Simulation summary

* am-InGaZnO4, Zn atom (neighbours O at 1.90, 1.97 and 2.03 Å; H at 1.71 Å; nearest metal Ga at 2.93 Å; 1.71 Å from the defect) at an O vacancy holding two H (charge 0; as two H on metals; the missing O was bonded to 2 In, 1 Ga and 1 Zn; nearest metals In at 2.1 Å, Zn at 2.2 Å, Ga at 2.3 Å, In at 2.6 Å and Zn at 3.0 Å): r2SCAN ΔSCF (remark: not checked against measurements; a learned potential made the glass) Zn 2p core-level binding energy shift relative to the Zn average in the defect-free film 0.24 eV